Q: What does PBEsol give for Al diffusion along the Σ7 (321)[-111] symmetric tilt grain boundary in fcc Ir (remark: the same calculation in r2SCAN missed its lab check)?
A: The migration barrier of the Al_Ir–V_Ir complex in the [-111] direction is 1.44 eV, the migration barrier of the Al_Ir–V_Ir complex in the [1-45] direction is 1.63 eV, the diffusion barrier of the Al interstitial or interstitialcy along [-111] is 2.47 eV and the diffusion barrier of the Al interstitial or interstitialcy along [1-45] is 2.85 eV.